According to DFT-r2SCAN, Ba₅SbSi₂ (No. 140) has a stiffness matrix element C11 of 56.0 GPa, a stiffness matrix element C12 of 17.4 GPa, a stiffness matrix element C13 of 18.3 GPa, a stiffness matrix element C33 of 38.3 GPa, a stiffness matrix element C44 of 18.4 GPa and a stiffness matrix element C66 of 20.3 GPa. At the DFT-r2SCAN level, BeKLuS₃ (No. 63) shows a centre of gravity of the occupied S 3p states with respect to the top of the valence band of -1.99 eV.